DFT results

We ran ωB97M-V/C-PCM//B3LYP-D4 on aqueous-phase scission of the silicon–germanium bond in Si(GeH₃)(OH)₂-GeH₃ (a molecular model for SiGe) by HCl (adduct-free direct pathway, 1 M etchant as a preformed complex, 3 added explicit waters) (remark: this method missed its lab check) and found that its Gibbs energy of the reactant complex relative to the separated reactants (25 °C) is 17.0 kJ/mol, its Gibbs energy of the first transition state relative to the separated reactants (Si-Cl forms and Si-Ge breaks, 25 °C) is 103.2 kJ/mol, its Gibbs energy of the intermediate relative to the separated reactants (with the bond broken and a new group on the center, 25 °C) is 81.0 kJ/mol, its Gibbs energy of the second transition state relative to the separated reactants (2 H transfers, 25 °C) is 82.5 kJ/mol and its Gibbs energy of the product complex relative to the separated reactants (25 °C) is -59.4 kJ/mol. We ran r2SCAN on r2SCAN+rVV10 geometries on 2H-MoSe2 (P63/mmc) with As on 1% of the Se sites (3.2×10²⁰ cm⁻³) (bulk layered crystal, periodic array of neutral dopants, at the undoped r2SCAN+rVV10 lattice, no spin-orbit coupling) (remark: not checked against measurements) and found that its theoretical band gap of the undoped host is 0.998 eV. We ran HSE06 ΔSCF on r2SCAN+rVV10 geometries on a C atom (bonded to 2 H, O and C) of intact adsorbed EtOH on amorphous HfO2 with 6.7 OH per nm² (coverage 0.84 per nm²) (remark: its lab check passed, but had no case like this; one small patch, and a learned potential made the glass) and found that its core-level C 1s binding energy (from the vacuum level of the adsorbate-free surface, calibrated to one measured line) is 291.48 eV. When vacant O site near the boundary between SiO₂ and GaN(1-100) (at a depth of 2.2 Å in amorphous SiO₂ from interface 2, 2-fold coordinated by Si) is calculated with TASK (remark: one site in one model; shallow levels aren't counted), the stable charge with the Fermi level at the VBM of GaN is 2 e and the stable charge with the Fermi level at the CBM of GaN is 0.00 e. We ran r2SCAN+rVV10 on a P4mm KNbO₃(001) slab between two SrO-terminated SrIrO₃(001) electrodes held at the same potential (17 cation-containing layers, NbO₂ facing the electrodes, cubic SrIrO₃ perovskite strained into registry with the film, atomically abrupt, monodomain) (remark: the same calculation in HSE06 missed its lab check; sensitive to the k-mesh; carriers spilled into the film in r2SCAN+rVV10, so barriers and fields reflect a pinned band edge, not the interface) and found that its electron barrier (interface that the polarization points away from) is 0.08 eV, its electron barrier (interface that the polarization points toward) is -0.51 eV, its hole barrier (interface that the polarization points away from) is 1.90 eV and its hole barrier (interface that the polarization points toward) is 2.49 eV. We ran RPBE on a single Mo adatom on Cu(100) with a quarter monolayer of S (remark: the same calculation in r2SCAN+rVV10 missed its lab check on metal adatoms; the adatom is metastable, as it's lower once it enters or rearranges the surface; functionals disagree on its spin; the added element's arrangement is assumed) and found that its adsorption energy from the free atom (negative if bound) is -3.068 eV. When the gas-phase reaction SbH2(nPr) → SbH3 + propene is calculated with transition-state theory on r2SCAN-D4//PBE0-D3(BJ) (remark: not checked against measurements), the log10 of the high-pressure rate constant in s⁻¹ (200 °C) is -10.7, the log10 of the high-pressure rate constant in s⁻¹ (300 °C) is -6.4 and the log10 of the high-pressure rate constant in s⁻¹ (400 °C) is -3.4. When Ga_B in c-boron nitride (neutral charge state, defect density 1×10²⁰ cm⁻³) is calculated with HSE06 (partly with r2SCAN force constants) + T-matrix and Boltzmann transport (remark: the same calculation in r2SCAN missed its lab check), the lattice thermal conductivity at 300 K (free paths limited by boundaries to 20 nm) is 58.2 W/(m K), the lattice thermal conductivity at 300 K (free paths limited by boundaries to 100 nm) is 142 W/(m K) and the lattice thermal conductivity at 300 K (free paths limited by boundaries to 1000 nm) is 243 W/(m K). When the reaction C2* → 2 C* on Ni-terminated δ-Ni2Si(100) (axes b < a < c) is calculated with rev-vdW-DF2 (remark: this method missed its lab check; the surface itself rearranges), the activation barrier from the adsorbed reactant is 2.22 eV. We ran PBEsol on one adsorbed cobalt atom at a step with a triangular microfacet (B type) on the (111) surface of rhodium and found that its energy at the step's foot relative to the terrace is -0.781 eV. When Si–N bond cleavage in Si(NH₂)₂(OH)-N(SiH₃)₂ (silicon nitride cluster model) via acid hydrolysis with aqueous H₃O⁺ (3 additional explicit water molecules, 1 M etchant, associative mechanism) is calculated with LC-ωPBE-D3(BJ)/SMD//B3LYP-D4 (remark: this method missed its lab check; the change with temperature is unreliable; probably overstates the barrier, as another protonated group would leave first; ωB97M-V's Si-N barriers are far below those from measured etch rates), the log10 of the Eyring rate per bond in s⁻¹ (80 °C, 1 mol/L of etchant) is 2.5 and the log10 of the Eyring rate per bond in s⁻¹ (160 °C, 1 mol/L of etchant) is 4.0. We ran transition-state theory with Eckart tunneling on PBE0-D3(BJ)//ωB97X-D3(BJ) on the gas-phase addition MoOCl4 + HI → Mo(OH)Cl4I (remark: not checked against measurements; may be far slower at low pressure) and found that its log10 of the rate constant in cm³ molecule⁻¹ s⁻¹ (100 °C, high-pressure limit) is -26.4, its log10 of the rate constant in cm³ molecule⁻¹ s⁻¹ (200 °C, high-pressure limit) is -23.8, its log10 of the rate constant in cm³ molecule⁻¹ s⁻¹ (300 °C, high-pressure limit) is -22.0 and its log10 of the rate constant in cm³ molecule⁻¹ s⁻¹ (400 °C, high-pressure limit) is -20.7.